DFT results

[LAK on r²SCAN geometries] amorphous In-Ga-Zn oxide (In:Ga:Zn = 1:4:1), Ga atom (bonded to 5 O; 3.95 Å from the defect) at interstitial H (charge +1; as a hydroxyl; nearest metals Zn at 2.4 Å, Ga at 2.5 Å, Ga at 2.5 Å, In at 2.7 Å and In at 2.8 Å) (remark: such values missed their lab check; a learned potential made the glass): C_Q(⁷¹Ga) = 23.3 MHz
[r²SCAN] monoclinic ZrO₂ in P2₁/c, #14, La_Zr-v_O pair, charge state +1, at the O site coordinated by 3 Zr at 2.05–2.16 Å: Bader atomic charge at a single O site (distance to defect centre: 3.1 Å) = -1.39 e, Bader atomic charge at a single Zr site (distance to defect centre: 3.1 Å) = 2.61 e, Bader atomic charge at a single O site (distance to defect centre: 3.2 Å) = -1.35 e, 2-atom average of the O net atomic charge (Bader) at 3.3 Å from the defect center = -1.35 e, Bader atomic charge at a single O site (distance to defect centre: 4.0 Å) = -1.36 e, Bader atomic charge at a single Zr site (distance to defect centre: 4.0 Å) = 2.66 e
[ωB97M-V/SMD//B3LYP-D4] the first transition state in the aqueous cleavage of the Y-O bond of YCl2(H2O)-OY(OH)2(H2O) (a cluster model of Y2O3) by H2O2 (keeping its O-O bond), 3 further explicit waters, etchant at 1 mol/L, a path on which the metal first binds the new group; at this point: Y-O forms: WBI(Y–O_leaving) = 0.43, forming-bond Y–O Wiberg index = 0.15
[r²SCAN on HSE06 geometries] cubic Y₂O₃, Mn atom occupying an Y lattice site, charge +1, spin 3/2, on the Y site with 6 O at a mean 2.28 Å, about S6 symmetry, nucleus: Y with 6 O at 2.24 to 2.37 Å, 3.44 Å from the atom with the most spin, mean of 6 alike: spin-up minus spin-down electron count in the atom's Voronoi cell = 0.003 electrons
[r²SCAN] cuprite (Cu₂O), v_Cu-Hᵢ pair, charge 0, C3v symmetry, local vibrational mode: the 2nd highest of 5, a bend or wag of H across its bond to O, 2-fold degenerate (remark: may depend on the cell's size and k-points): KE(defect H)/KE(mode) = 0.96, modal KE fraction (O neighbour, 1.03 Å from defect H) = 0.04
[TASK] an O vacancy near the interface of amorphous Al2O3 on monolayer MoS2, 2.8 Å into the amorphous Al2O3 from interface 2, at a site bonded to 3 Al (remark: one site in one model; one charge is only metastable; a nearby site is lower; a lower state of another sort isn't counted; includes a wider rearrangement of the stack; a lower structure may be missing; the same calculation in HSE06 missed its lab check): (+2/+1) charge transition level above the VBM of monolayer MoS₂ = 1.86 eV
[r²SCAN+rVV10] clean Ge(001)-(2×1) surface, band of the antisymmetric C-H stretch of CH3 bonded to Si (2 modes per cell) at the reacting site after the step SiH3CH3(g) → SiH2CH3* + H* (at the two atoms of one dimer (bare Ge and bare Ge)), cell area 2.6 nm² (remark: the product may have lower forms): bond length averaged over the stretching bonds = 1.094 Å, Cartesian force constant of the bonded pair projected onto the bond axis = 30.1 eV/Å²
[LAK on r²SCAN geometries] amorphous multicomponent oxide with In, Ga and Zn cations in a mole ratio of 2:1:2, Ga atom (bonded to 4 O; 3.96 Å from the defect) at interstitial H (charge -1; as a hydroxyl; nearest metals Zn at 2.6 Å, Zn at 2.7 Å, In at 2.7 Å, Ga at 3.0 Å and Zn at 3.2 Å) (remark: such values missed their lab check; a learned potential made the glass; it may ionize in a larger cell; metals trap two of the electrons, and in HSE06 such forms are almost never as stable as charge +1; includes a lasting rearrangement of the glass): C_Q(⁷¹Ga) = 28.3 MHz